Calculated properties

| Formula | Symmetry | System | Theory | Remark | Result |
|---|---|---|---|---|---|
| Sc-doped layered hexagonal AlN (16.7% of cation sites, layers held flat) | - | clamped to the wurtzite phase's (0001) plane at +3% biaxial strain, one quasi-random Al40Sc8N48 cell | HSE06 on r2SCAN+rVV10 geometries | not checked against measurements | film energy relative to the wurtzite-type film 134.3 meV per formula unit |
| Al3Ti | I4/mmm, no. 139 | magnesium on the aluminum site, the 4d Al site, D022 structure | DFT (PBEsol) | not checked against measurements | formation energy relative to the most stable Mg site in the extreme Al-rich limit, where a native defect has zero formation energy 1.32 eV; formation energy relative to the most stable Mg site in the extreme Ti-rich limit, where a native defect has zero formation energy 0.14 eV; relative formation energy of Mg (most stable site = 0) at chemical potentials midway between the two limits 0.14 eV |
| dissociative electron attachment to gas-phase RuCl2(NH2) producing RuCl2⁻ and NH2 | - | - | CCSD(T)//ωB97X-D3(BJ) | not checked against measurements | thermodynamic threshold energy at 0 K -0.45 eV |
| antipolar orthorhombic (Pbca) HfO2 with Y on 6.25% of the cation sites and Nb on 6.25% of the cation sites | - | stress-free, one quasi-random Hf28Y2Nb2O64 cell | DFT-LDA | not checked against measurements | total energy relative to the ferroelectric orthorhombic phase (Pca21) -17.1 meV per formula unit |
| alpha-Al2O3 | - | phosphorus on the aluminum site, in its lowest form at each charge | hybrid DFT (HSE06) | not checked against measurements | change in defect formation energy at -1.5% volumetric strain under hydrostatic deformation, charge state 0 177 meV; change in defect formation energy at +1.5% volumetric strain under hydrostatic deformation, charge state 0 -178 meV; strain-induced shift in formation energy under -2% in-plane biaxial strain on (001), charge state q = 0 122 meV; strain-induced shift in formation energy under +2% in-plane biaxial strain on (001), charge state q = 0 -168 meV; strain-induced shift in formation energy for charge state q = 0, uniaxial stress along [100], ε = -1% 23 meV; strain-induced shift in formation energy for charge state q = 0, uniaxial stress along [100], ε = +1% -28 meV |
| perovskite modification of CaTiO3 | - | (001) film at -3% biaxial strain, space group Pm | DD-PBE0 on r2SCAN+rVV10 geometries | not checked against measurements | calculated bandgap energy 4.29 eV |
| CH2C(a) → CH2(a) + C(a) on the molybdenum (111) surface | - | - | r2SCAN+rVV10//rev-vdW-DF2 | the same calculation in rev-vdW-DF2 missed its lab check | intrinsic activation energy of the surface step, from the adsorbed reactant 0.87 eV |
| Mo in hcp Ru at the symmetric tilt grain boundary with boundary plane (11-22) and rotation axis [1-100] | - | one solute atom per 0.95 nm² | RPBE | only its sign in r2SCAN was checked against measurements | Δ(2γ_int) per solute atom in the Rice-Wang model, solute at its most stable site on either fracture surface (negative = embrittling) -0.12 eV |